First-principles data

Formula & Symmetry & Case & Functional & Volume [Å³ per atom] \\
\hline
rhombohedral LiSc2BiO6 & R3 & at 8 GPa & PET-MAD-S 1.6 (machine-learned potential) & 11.4 \\